First-principles data

alpha-ThSi2-type LaGe2 was studied in r2SCAN+rVV10, where its N(E) within ~0.2 eV of E_F equals 0.368 states/eV per atom.